Computed values

At the r2SCAN+U level, ScTi2O5 (Cc, No. 9) shows a bulk modulus of 187 GPa.